Calculated properties

According to GGA-PBEsol, Ti2PdZn [P4/mmm] (+2% biaxial strain in the (001) plane, other dimensions held) has a lowest zone-center optical phonon frequency (negative if imaginary) of 114.9 cm-1.
At the PET-OMat-S (machine-learned potential) level, TaIr3 [Pm-3m] (on the lattice of HfIr3) shows a lowest zone-center optical phonon frequency (negative if imaginary) of 107.1 cm-1.
According to GGA-PBEsol, K2NiF4-type barium orthostannate (+3% biaxial strain in the (001) plane) has a lowest zone-center optical phonon frequency (negative if imaginary) of 78.80 cm-1.
According to MACE-MPA-0 (machine-learned potential), Ba3Hf2ZrO9 [P-3m1] has a lowest zone-center optical phonon frequency (negative if imaginary) of 84.72 cm-1.
At the EAM (force field) level, ordered W0.5Mo0.5Co3 [P-6m2] shows a lowest zone-center optical phonon frequency (negative if imaginary) of -90.00 cm-1.
According to PET-OMat-S (machine-learned potential), Fe2PdNiB2 [Fmm2] has a lowest zone-center optical phonon frequency (negative if imaginary) of -167.1 cm-1.
According to vdW-DF-C09, a sheet of ZnI2 has a lowest zone-center optical phonon frequency (negative if imaginary) of 36.95 cm-1.
According to GGA-PBEsol, ordered Ga0.5Al0.5N [R3m] (+2% biaxial strain in the (11-20) plane) has a lowest zone-center optical phonon frequency (negative if imaginary) of 175.6 cm-1.
At the LDA level, ordered Sn0.25Si0.75 [P3m1] (+3.6% uniaxial strain along [1-100], other dimensions held) shows a lowest zone-center optical phonon frequency (negative if imaginary) of 72.41 cm-1.
According to LDA, Sc3BSn [Pm-3m] (-1% uniaxial strain along [111]) has a lowest zone-center optical phonon frequency (negative if imaginary) of 129.1 cm-1.
According to PBE+U, LuNiP [F-43m] has a lowest zone-center optical phonon frequency (negative if imaginary) of 183.3 cm-1.
According to LDA, ThAu2 [P6/mmm] has a lowest zone-center optical phonon frequency (negative if imaginary) of 67.67 cm-1.
At the LDA level, ordered InP0.75Sb0.25 [Amm2] shows a lowest zone-center optical phonon frequency (negative if imaginary) of 34.32 cm-1.
According to GGA-PBE, LaLuO2S [P3m1] (-1.5% biaxial strain in the (0001) plane) has a lowest zone-center optical phonon frequency (negative if imaginary) of 41.29 cm-1.
According to MACE-MPA-0 (machine-learned potential), ordered RbBr0.75Cl0.25 [Im-3m] has a lowest zone-center optical phonon frequency (negative if imaginary) of 26.99 cm-1.
According to PET-OMat-S (machine-learned potential), Ir2Pt2GeSi3 [Pm] has a lowest zone-center optical phonon frequency (negative if imaginary) of 54.76 cm-1.